Simulation summary

With r2SCAN+rVV10, we obtain for NF3 adsorbed on TiN(111) terminated by a complete O layer on the sites of the next N layer (coverage 1.08 per nm², intact) (remark: an idealized termination; at best metastable, as a reacted form is lower in r2SCAN+rVV10) a shortest nonbonded N···Ti distance between adsorbate N and surface Ti of 3.38 Å and a largest Δr(F–N) upon adsorption of -0.002 Å.